DFT results

compound	case	functional	remark	IR intensity per cell with the field normal to the surface [km/mol]
α-cristobalite SiO2(101) with 4.9 single silanols per nm²	band of the Hf-N stretch of NH2 bonded to Hf (mixed with the motion of the slab's own bonds; one mode per cell) at the reacting site after the step O-HfCl3* + NH3 → O-HfCl2(NH2)* + HCl (earlier: HfCl4 binds at O-H and loses Cl as HCl), 1.6 nm² cell	GGA-PBEsol	not checked against measurements; another conformer than in r2SCAN+rVV10; the product may have lower forms; less sure, as it couples to atoms that were held	4.1